First-principles data

## In6As2PSb3 in C2/m
PBEsol results
formation enthalpy: -0.02 eV per atom

## Hg3 I2 Sb2 in P-1, #2
r2SCAN+D3(BJ) results
formation enthalpy: -0.24 eV per atom

## Lu2 O7 Si2 in Fd-3m, #227
OFR2 results
formation enthalpy: -3.19 eV per atom

## CaAgSi3 in I4mm
rev-vdW-DF2 results
formation enthalpy: -0.16 eV per atom